With HSE06 with spin-orbit coupling, we obtain for CdIn2SnAs4 (I-42m) a bandgap calculated using HSE06 with SOC of 0.41 eV, a split-off energy Δ0 at the valence-band maximum in HSE06 of 0.382 eV, a HSE06 spin-splitting energy ΔE at the VBM of 0.000 meV, a linear-in-k spin-splitting parameter of the valence band edge from HSE06 of 0.11 eV Å, a proportion of Rashba-type spin texture at the VB edge calculated with HSE06 of 0.00 % and a HSE06 share of the spin texture along one axis near the VBM of 52 %.